[r²SCAN] ordered Mg2In2.5Ga0.5 (P-1), (201)-oriented surface: WF = 3.8 eV
[r²SCAN] Li2Ta3N5 (C2/m), (001)-oriented surface: WF = 3.1 eV
[r²SCAN+rVV10] Pd6Se (Pnma), (210) surface: WF = 4.9 eV
[r²SCAN] Lu3Cu3Ga8 (Immm), (123)-oriented surface: WF = 4.3 eV
[r²SCAN+rVV10] Ge2Te3 (R-3m), (01-18)-oriented surface: WF = 5.0 eV
[r²SCAN] CaPdAs (Pnma), (101)-oriented surface: WF = 2.9 eV
[r²SCAN] WAlSi (P3212), (0001) surface: WF = 4.4 eV
[r²SCAN] Nb3V (Cmcm), (110)-oriented surface: WF = 3.7 eV
[r²SCAN] Hf4Cd2O (C2/m), (40-3)-oriented surface: WF = 4.3 eV
[r²SCAN] Fe3Ni6Ga (P21/m), (100)-oriented surface: WF = 4.3 eV
[r²SCAN] ScTaN2 (P63/mmc), (10-10)-oriented surface: WF = 3.4 eV
[r²SCAN] Ti3Cu4Al2 (P-3m1), (01-13) surface: WF = 4.4 eV